Relaxed structures from a DFT study of the aqueous cleavage of the Nb-O bond of NbO(OH)2-ONbO(OH)2 (a cluster model of Nb2O5) by HCl; 3 further explicit waters, its parts already together

They can include metastable forms and fragments. Learned potentials proposed many of the starting structures.

The products' complex (1 Cl, 11 H, 2 Nb and 10 O atoms, singlet), relaxed in B3LYP-D4 in a continuum of water:
24
pbc="F F F"
O -1.594 -1.019 -1.438
Nb -1.455 -2.074 0.226
O -2.919 -2.6 0.975
O -0.828 -3.668 -0.667
O 0.072 -1.892 1.441
Nb 1.38 1.991 -0.598
O 1.32 3.101 -1.917
O 2.136 3.101 0.788
O -0.525 1.957 -0.075
Cl 3.549 0.921 -1.151
O 0.729 0.196 -1.762
O -1.952 0.024 1.014
O 1.412 0.453 1.224
H -0.029 -2.044 2.395
H -1.304 -4.513 -0.664
H 2.463 3.992 0.589
H -1.141 2.467 -0.625
H 0.926 -0.412 1.259
H 2.268 0.296 1.65
H 1.356 -0.498 -2.016
H -1.387 0.767 0.644
H -1.944 0.125 1.979
H -2.358 -0.445 -1.608
H -0.175 -0.225 -1.662

The products' complex (1 Cl, 11 H, 2 Nb and 10 O atoms, singlet), relaxed in B3LYP-D4 in a continuum of water:
24
pbc="F F F"
O -0.479 0.797 4.025
Nb -0.534 1.187 2.137
O -1.373 2.923 2.352
O 1.298 0.574 1.726
O -1.627 -0.003 1.492
Nb 0.745 -1.435 -2.006
O 2.289 -1.833 -2.665
O -0.351 -1.396 -3.593
O 0.997 0.495 -1.662
Cl 0.059 -3.739 -1.383
O -1.372 -0.85 -1.077
O -0.164 2.08 0.081
O 1.332 -1.528 0.15
H -1.938 3.333 1.678
H 1.332 -0.712 0.739
H 0.005 -1.689 -4.447
H 1.882 0.856 -1.829
H -1.464 -0.582 -0.13
H -2.116 -1.443 -1.262
H -0.922 0.048 4.453
H 0.25 1.471 -0.605
H -0.907 2.531 -0.35
H 2.001 1.199 1.486
H 1.059 -2.284 0.691
